First-principles data

According to WC, Al3AuCa3Si2 in P-62m (constrained to the Ca3NiAl3Si2 lattice) has a calculated band gap of 0.0 eV.
At the HSE06 level, Co2FeGe8Ni in Immm shows a calculated band gap of 0.0 eV.
According to PBEsol, ordered AlAs0.2Sb0.8 in R3m has a calculated band gap of 0.4 eV.
At the r2SCAN+D3(BJ) level, Al4PAsSb2 in Pmm2 shows a calculated band gap of 1.3 eV.
According to HSE06, t-O2Zr has a calculated band gap of 5.7 eV. Measurements on it find a band gap of 5.8 eV (tetragonal).
At the M06-2X level, Br6PdSe2 in P-1 shows a calculated band gap of 4.8 eV.
At the HSE06 level, Rb2ZnO2 in Ibam shows a calculated band gap of 3.5 eV.
According to HSE06, Ag4Au2NbS5Se3Ta in Pm has a calculated band gap of 2.1 eV.